Computed values

According to r2SCAN, monoclinic Sr2MgCd3Sb2Bi2 [#8] has an enthalpy of mixing ΔH_mix from the P3m1 end members SrMg2SbBi and SrCd2SbBi of -1.745 meV/atom.